DFT results

DFT (PBEsol) predicts that AgHgPSe<sub>4</sub> [Pc] (remark: doubtful) has a mean electronic relative permittivity of 11.08 and a long-wavelength refractive index (mean over directions) of 3.329.

DFT (PBEsol) gives Ga<sub>2</sub>S<sub>4</sub>Sr [I422] a mean electronic relative permittivity of 5.553, a long-wavelength refractive index (mean over directions) of 2.357 and a birefringence (extraordinary less ordinary index) of 0.276.

DFT (PBEsol) gives Br<sub>2</sub>Cl<sub>2</sub>CsCu<sub>2</sub>Tl [C2] a mean electronic relative permittivity of 3.740 and a long-wavelength refractive index (mean over directions) of 1.934.

DFT (PBEsol) gives Zn3TeO2 [Cmc21] (remark: doubtful) a mean electronic relative permittivity of 8.028, a mean lattice thermal conductivity at 300 K of 4.361 W/(m K), a mean lattice thermal conductivity at 300 K with a single isotope of each element of 4.450 W/(m K) and a long-wavelength refractive index (mean over directions) of 2.833.

DFT (PBEsol) gives GeMg<sub>3</sub>P<sub>4</sub>Rb<sub>2</sub> [C222] (remark: doubtful) a mean electronic relative permittivity of 6.930 and a long-wavelength refractive index (mean over directions) of 2.632.

BLYP gives YGaAl2N4 [Pmm2] (+3.6% uniaxial strain along [010]) a mean electronic relative permittivity of 5.717 and a long-wavelength refractive index (mean over directions) of 2.391.

DFT (PBEsol) gives ordered Cs<sub>0.5</sub>Li<sub>0.5</sub>AgBr<sub>2</sub> [I222] a mean electronic relative permittivity of 3.659 and a long-wavelength refractive index (mean over directions) of 1.913.

DFT-LDA gives F<sub>4</sub>MgRbTl [I4mm] a mean electronic relative permittivity of 2.775, a long-wavelength refractive index (mean over directions) of 1.666 and a birefringence (extraordinary less ordinary index) of -0.060.

BLYP predicts that GaIrSrTi [F-43m] (remark: doubtful) has a mean electronic relative permittivity of 36.22 and a long-wavelength refractive index (mean over directions) of 6.019.

DFT (PBEsol) gives ordered LiAgSe<sub>0.75</sub>S<sub>0.25</sub> [Cm] (remark: doubtful) a mean electronic relative permittivity of 7.334 and a long-wavelength refractive index (mean over directions) of 2.708.

r²SCAN+D3(BJ)-ATM gives ordered Sn<sub>0.5</sub>Ge<sub>0.5</sub>S<sub>2</sub> [Pc] a mean electronic relative permittivity of 5.530 and a long-wavelength refractive index (mean over directions) of 2.352.

AM05 gives SrO2 [Cmcm] (+2% biaxial strain in the (001) plane, other dimensions held) a mean electronic relative permittivity of 2.763 and a long-wavelength refractive index (mean over directions) of 1.662.